Calculated properties

bilayer of H-MoSeTe (Se-Mo-Te from the bottom) in AbA AbA stacking, bottom-up stacking notation, uppercase anions; r2SCAN+rVV10 (remark: not checked against measurements); relative energy with respect to AbA BcB stacking 81.57 meV per unit cell; vertical distance between the nearest atomic planes of adjacent layers 4.034 Å; change in electrostatic potential from the bottom vacuum to the top vacuum 1457.0 mV
a bilayer of MoSSe (S-Mo-Se from the bottom) on MoSSe (Se-Mo-S from the bottom) midway between AbA BcB and AbA CaC stacking, at +4% biaxial strain, sites lettered from the bottom, anions in capitals; optB86b-vdW (remark: not checked against measurements; sensitive to the choice of valence shells); relative energy with respect to AbA BcB stacking 19.11 meV per unit cell; vertical distance between the nearest atomic planes of adjacent layers 3.053 Å